PET-OMat-S (machine-learned potential) gives a neutral Fe vacancy (V_Fe) in FeNi [R-3m, #166] (32-atom cell, Fe-rich) a formation energy of 1.56 eV.

PBEsol gives neutral Au on the Sn site (Au_Sn) in SnIn3Au2 [R3m, #160] (24-atom cell) a mean outward shift of the defect site's first shell of neighbours of 0.045 Å and a largest shift of a host atom of 0.138 Å.